First-principles data

Calculations on the (10-10) surface of Li2TeF6 (P-31m) (13.1 Å film) with HSE06 hybrid DFT yield a computed band gap of 5.46 eV.

Calculations on TaNb₇Ru (Imm2) with PET-OMat-S (machine-learned potential) yield a transverse speed of sound in a polycrystal of 2.011 km/s and an elastic Debye temperature of 259.9 K.